When Al6CuGa3N32TaV7Zn14 in P1 is calculated with HSE06, the theoretical VBM–CBM gap is 2.21 eV.